First-principles data

[r2SCAN meta-GGA] HfTiPd6 [P63/mmc]: magnetic moment = 0.00 Bohr magnetons per atom
[r2SCAN meta-GGA] WC-type NbN, (20-21) slab: surface energy σ = 2.95 J/m²